First-principles data

[r2SCAN meta-GGA] HfRuRh2In2 (P4mm), partner: GaN(10-10): work of adhesion to GaN(10−10) by r2SCAN = 2.14 J/m², wetting ratio with GaN(10−10) by r2SCAN = 0.51
[r2SCAN meta-GGA] Ga2Sc6C (#225), partner: GaN(10-10): work of adhesion to GaN(10−10) by r2SCAN = 2.63 J/m², wetting ratio with GaN(10−10) by r2SCAN = 1.07, energy of the interface with GaN(10−10) by r2SCAN = 0.47 J/m²